SnSi<sub>3</sub> in P3m1, -0.8% isotropic strain within the (0001) plane; GGA-PBEsol; elastic constant C44 35.22 GPa; energy relative to the unstrained cell 1.719 meV/atom; mean in-plane stress, positive in tension -1.478 GPa; Poisson's ratio (Hill average) 0.277; longitudinal speed of sound in a polycrystal 5.996 km/s; transverse speed of sound in a polycrystal 3.331 km/s